Formula & Symmetry & Functional & Result \\
\hline
TaSbS$_{5}$ & I4mm, tetragonal & DFT (PBE) & density of states within about 0.2 eV of the Fermi energy 0.444 states/eV per atom \\
Mo$_{5}$B$_{6}$ & Cmmm, orthorhombic & DFT (PBE) & calculated band gap 0.0 eV \\
Ca2TiSnO6 & P4/mmm & DFT (PBE) & effective mass of electrons 0.64 m0 \\
ordered CdS$_{0.5}$Te$_{0.5}$ & R3m, rhombohedral & DFT (PBEsol) & ρ 5.449 g/cc; average nearest-neighbor distance 2.599 angstrom; a-axis length 4.352 angstrom; c 21.43 angstrom; average distance from the Cd site to its 4 nearest neighbors 2.676 angstrom \\